Mg(10-11)/MgB7(010) stack; r²SCAN+rVV10 with HSE06 band edges (remark: this method failed a lab check: a barrier's change between two metals on one substrate); barrier height ΦBn 0.826 eV; barrier height ΦBp 1.33 eV
Au(001)/Nb2O5(111) interface; r²SCAN+rVV10 with HSE06 band edges; barrier height ΦBn 0.807 eV